Simulation summary

formula	symmetry	method	result
Hf3Pt2Si3	Cmcm	DFT (r2SCAN)	absorption cross section per unit volume of a small sphere in water from 400 to 700 nm 12 μm²/μm³; absorption cross section per unit volume of a small sphere in water from 700 to 1350 nm 5.2 μm²/μm³
Rb4Ga2S5	P-1	r2SCAN+rVV10	calculated band gap 3.16 eV
C15H13N3O5	P-1	r2SCAN+rVV10	2p-projected electron count per N site in the occupied bands 2.8; nitrogen 2p band centre (filled states only, valence band top at zero) -5.81 eV
Ce3Sn	Pm-3m	DFT (r2SCAN)	elastic shear modulus 30.6 GPa; E-modulus 72.5 GPa; Poisson's ratio 0.19; crystal density 7.73 g/cm^3; inverse volume compressibility 38.5 GPa; universal anisotropy index A^U 0.59
SrAc2PtO6	P2_1/c	DFT (r2SCAN)	2p-projected electron count per O site in the occupied bands 4.8; oxygen 2p band centre (filled states only, valence band top at zero) -2.65 eV
Hf2PtAu6	C2/m	DFT (r2SCAN)	Re ε_r at 633 nm wavelength 4.0; imaginary dielectric function ε_2(633 nm) 22
Y4RuZn	C2/c	DFT (r2SCAN)	saturation magnetisation μ_0M_s 0.017 T; degree of spin polarisation at the Fermi energy 5 %
KScIn2Br6	R-3	hybrid DFT (HSE06)	calculated band gap 3.58 eV